EuZr6WO16 (space group I-4m2, #119) by r2SCAN => formation energy per atom -3.4 eV/atom
Mg5VO6 (space group C2/m, #12) by r2SCAN+U => formation energy per atom -2.9 eV/atom
Ni5CuZnGa2As (space group R3m, #160) by r2SCAN+rVV10 => formation energy per atom -0.2 eV/atom
Ga(OH)2F (space group P-1, #2) by vdW-DF3-opt2 => formation energy per atom -1.7 eV/atom
Ta3Co2PtAu (space group Cmmm, #65) by r2SCAN => formation energy per atom -0.3 eV/atom
K3Pt10Si5 (space group R32, #155) by r2SCAN => formation energy per atom -0.7 eV/atom
TlLu7Ge4O20 (space group P-1) by r2SCAN => formation energy per atom -2.9 eV/atom
MgZr12Al3 (space group P4/mmm, #123) by r2SCAN => formation energy per atom -0.2 eV/atom
ScHfFe4 (space group F-43m, #216) by r2SCAN => formation energy per atom -0.2 eV/atom
Cu14Ni2Te15 (space group Pm, #6) by r2SCAN => formation energy per atom 0.0 eV/atom
Ca3BiI3 (space group P63/mmc, #194) by r2SCAN+rVV10 => formation energy per atom -1.4 eV/atom
Ba4Mn3Hf(PO4)8 (space group C2/m, #12) by r2SCAN+U => formation energy per atom -2.8 eV/atom
Pt5Cd3 (space group P4/mmm, #123) by r2SCAN => formation energy per atom -0.3 eV/atom
V2W3O12 (space group Pbcn) by r2SCAN => formation energy per atom -2.4 eV/atom
Ca3TbAu2As4 (space group R-3m) by r2SCAN => formation energy per atom -1.2 eV/atom
Ba2Sr2SnTe5 (space group C2, #5) by HSE06 => formation energy per atom -1.6 eV/atom
Ta3V14S32 (space group P-3m1, #164) by r2SCAN => formation energy per atom -1.1 eV/atom
CsMo3Se3 (space group P63/m, #176) by r2SCAN+rVV10 => formation energy per atom -0.9 eV/atom
Ac5Th3Ti4N14 (space group P4mm) by r2SCAN => formation energy per atom -1.7 eV/atom
Ba23AgW7TcO48 (space group I4mm, #107) by r2SCANh => formation energy per atom -2.8 eV/atom
PbAl2S3 (space group P-3m1, #164) by r2SCAN => formation energy per atom -1.0 eV/atom
HfSe2S (space group P21/m, #11) by r2SCAN+rVV10 => formation energy per atom -1.3 eV/atom
Sc2ZrTa2C4 (space group R-3m, #166) by r2SCAN => formation energy per atom -0.8 eV/atom
Y6Hf12Ga4N9 (space group C2/m) by r2SCAN => formation energy per atom -1.4 eV/atom